Computed values

| crystal | case | theory | remark | result |
|---|---|---|---|---|
| Al(acac)(CH3)(ads) → Al(CH3)(ads) + acac(ads) on Ni2Al3(10-11) with Al termination | acac: acetylacetonate | harmonic transition-state theory on r2SCAN+rVV10//rev-vdW-DF2 | the same calculation in rev-vdW-DF2 missed its lab check on barriers; the barrier may be too low, as DFT didn't follow the whole path; DFT didn't follow the whole path | log10 of the forward rate constant in s⁻¹ (200 °C) 2.0; log10 of the forward rate constant in s⁻¹ (300 °C) 4.1; log10 of the forward rate constant in s⁻¹ (400 °C) 5.5; log10 of the backward rate constant in s⁻¹ (300 °C, per site at unit coverages) 5.0 |
| interstitial C near the interface of SiO2 on the polar faces of 4H-SiC (model 3) | 5.4 Å into the 4H-SiC from interface 2, the C face, (000-1), of 4H-SiC against SiO2, bonded to 1 C + 2 Si at charge +2, bonded to 4 Si at charge -2 | HSE06 | one site in one model; shallow levels aren't counted; the defect moves or rebonds away from this site; its depth differs with its charge | stable charge with the Fermi level at the VBM of 4H-SiC 2 e; stable charge with the Fermi level at the CBM of 4H-SiC -2 e |
| Ni(111) with 4.8×10¹⁴ Cl/cm² on its terrace | etch step *NiCl + *Cl → NiCl2(g) (the Ni is an adatom, and takes Cl from the terrace), cell area 0.83 nm² | r2SCAN+rVV10 | not checked against measurements; the open-shell product is less sure | desorption energy of the gaseous product 2.82 eV; desorption energy of the gaseous product (from its lowest adsorbed form found) 3.09 eV |
| WCl* dissociation into W* and Cl* on I-precovered, Si-terminated tetragonal WSi2(112) (4.8 I/nm²) | A = 1.24 nm² | harmonic transition-state theory on rev-vdW-DF2 | this method missed its lab check on clean surfaces' barriers; the surface itself rearranges; the layer rearranges into a higher form than its reference, and a lower one may exist; the saddle has no imaginary mode on a rigid slab | log10 of the backward rate constant in s⁻¹ (300 °C, per site at unit coverages) 9.6 |